First-principles data

Within DFT (r2SCAN), H_i near the amorphous-Al2O3/β-Ga2O3(-201) heterointerface (5.0 Å into the β-Ga2O3 from interface 2, bonded to 1 O at charge +1, bonded to 2 Ga at charge -1) (remark: one site in one model; one charge is only metastable; the same calculation in HSE06 missed its lab check) is found to have a transition level above valence band of β-Ga2O3 (+1/-1) of 3.34 eV.